Computed values

H-terminated Si(100)-(2×1) (one H per dimer atom), surface Si atom (bonded to H and 2 Si, and to C of the adsorbate; 0.1 Å above the adsorbate-free surface's top heavy atom) beside reacted EtCOOH (inserted into a surface Si-Si bond), surface concentration Γ = 0.85 nm⁻² by r2SCAN on r2SCAN+rVV10 geometries (remark: other products may be lower) => Bader atomic charge q(Si) in the electronic ground state 1.29 e, Bader charge of Si with the core hole (hole charge included) -0.07 e
amorphous SiO2 with 4.1 OH groups/nm², Si atom (in C4H12NSi; bonded to N and 2 C, and to O of the surface) of the adsorbed product of the step O-H* + SiMe2(NMe2)2 → O-SiMe2(NMe2)* + HNMe2, surface concentration Γ = 0.69 nm⁻² by r2SCAN on r2SCAN+rVV10 geometries (remark: one small patch, and a learned potential made the glass; the surface is metastable, as it has a lower form; the product may have lower forms) => Bader atomic charge q(Si) in the electronic ground state 2.96 e, Bader charge of Si with the core hole (hole charge included) 2.44 e, change in adsorbate Bader electron population from the ground state to the core-hole state (overestimates electron transfer) 0.21